With ωB97M-V//r2SCAN+rVV10, we obtain for the reaction [C5H9O2]* + Hf(NMe2)4 → NMe2* + [C5H9O2]Hf(NMe2)3 (Hf(NMe2)4 = tetrakis(dimethylamido)hafnium) at a full inhibitor layer of pivalic acid (bound by tBuCOOH + OH* → C5H9O2* + H2O; 2.8 per nm²), less one molecule per cell, on a-SiO2 (4.1 OH/nm²) (1.45 nm² of surface per supercell) (remark: not checked against measurements; one patch of a glass that a learned potential made; the slab has a lower form) a reaction energy with the products still adsorbed, referenced to the separated reactants of -1.72 eV. Calculations on the surface reaction cyclo[CCCH2CH2CCCH2CH](ads) → cyclo[CCCH2CH2CCCHCH](ads) + H(ads) on Ru(0001) with r2SCAN+rVV10//rev-vdW-DF2 (remark: not checked against measurements) yield a surface reaction energy ΔE, each adsorbate in its own cell of -0.31 eV. With RPBE//r2SCAN+rVV10, we obtain for the etch step *WCl3 + *Cl → WCl4(g) (the W is an adatom, and takes Cl from the terrace) on W(110) with its terrace covered by 5.3 Cl per nm² (periodic surface cell, 1.13 nm² in area) (remark: not checked against measurements; the open-shell product is less sure) a reaction energy with the separated products as the final state of 2.81 eV and an energy of the desorbed gaseous product relative to its adsorbed state of 2.28 eV. Calculations on the reaction Mo(CH2CHCHCH2)3* + O* → Mo(CH2CHCHCH2)2* + CH2CHCH(CH2)O* on the Mo(110) surface with rev-vdW-DF2 (remark: this method puts whole depositions too far uphill) yield a surface reaction energy ΔE, each adsorbate in its own cell of 1.00 eV. With rev-vdW-DF2//r2SCAN+rVV10, we obtain for the reaction [C2H5O]* + MoOCl4 → Cl* + [C2H5O]MoOCl3 at a full inhibitor layer of ethanol (bound by EtOH → C2H5O* + ½ H2; 6.7 per nm²) on clean TiN(100) surface (1.78 nm² of surface per supercell) (remark: not checked against measurements) a reaction energy from the separated reactants to the separated products of -0.50 eV. Calculations on the reaction SiFI* → SiI* + F* on Si-terminated CoSi2(111) with optB88-vdW//rev-vdW-DF2 (remark: not checked against measurements) yield a surface reaction energy ΔE, each adsorbate in its own cell of 0.26 eV. Calculations on the reaction Al-O + NH3 → Al-NH2 + H-O of one molecule with one Al-O bond in amorphous Zr2Al2O7 (at one 1.85 Å bond picked for a low transition state, with the attacked Al bonded to 5 O, and the leaving O to 1 Al and 3 Zr at angles of 91°, 101° and 110° to the bond) with r2SCAN+rVV10 (remark: this method missed its lab check on reaction energies; a learned potential made the glass; other bonds change too; the search is unsure in glasses with a metal; the attacked bond doesn't fully break) yield a ΔE_rxn (vs. free molecule + empty glass, negative = favourable) of 0.71 eV. Calculations on the reaction BN(C(CH3)(NCH(CH3)2))(CH(CH3)2)* → iPr-amd* + B* on Co(0001) (iPr-amd: N,N'-diisopropylacetamidinate) with optB88-vdW//rev-vdW-DF2 (remark: not checked against measurements) yield a surface reaction energy ΔE, each adsorbate in its own cell of 1.30 eV.